At the r²SCAN+rVV10 on rev-vdW-DF2 geometries level, an ordered monolayer of the amine C6H7N (R-NH2 → RNH2*, R = phenyl) on bare tetragonal SrTiO3(001), SrO-ended (4.95 molecules per nm², 3 per cell) (remark: this kind of calculation missed its lab check; such changes were mostly too negative; protons moved, so the layer isn't quite the equation's product) shows a work function shift ΔΦ on coating (vacuum-level step, excluding band bending) of 1.74 eV.
At the HSE06 on r²SCAN geometries level, R3m InGaZnO4 with 6.25% of the O atoms replaced by I (3.1×10²¹ cm⁻³) (Ga and Zn in different layers, q = 0 dopant with periodic images, nearest neighbors 1 Ga and 3 Zn, r2SCAN lattice of the undoped host, no SOC) (remark: not checked against measurements; the structure may be peculiar to so small a cell; its carriers are neither clearly free nor bound; the conduction band edge is ill-defined) shows a shift with doping of the lowest-lying state of the split conduction band minimum (CBM) of -0.510 eV, an unfolded spectral weight of the lowest component of the split conduction band minimum of 78 %, a doping-induced shift of the second-lowest level of the split conduction band edge of 2.225 eV and a spectral weight of the second-lowest level formed by splitting of the conduction band edge E_c of 11 %.